First-principles data

| compound | space group | theory | result |
|---|---|---|---|
| CaSc2Au4In | R-3m | r2SCAN | volume-normalised absorption cross-section of a small spherical particle in water over 400–700 nm 20 μm²/μm³; volume-normalised absorption cross-section of a small spherical particle in water over 700–1350 nm 5.1 μm²/μm³ |
| B4CaW | No. 55 | r2SCAN | mean net atomic charge of Ca from Bader analysis 1.36 e; mean net atomic charge of W from Bader analysis 0.97 e; mean net atomic charge of B from Bader analysis -0.58 e |